Benchmark for Ni2In-type Zr2Al

Lattice constant c: calculated: PBEsol 5.853 Å; r²SCAN 5.936 Å | expt.: 5.928 Å (Ni2In type); 5.94 Å (hexagonal); 5.928 Å (hexagonal)
Lattice constant a: calculated: r²SCAN 4.899 Å; PBEsol 4.856 Å | expt.: 4.89 Å (NiAs type); 4.882 Å (C7); 4.904 Å (hexagonal); 4.894 Å (Ni2In type)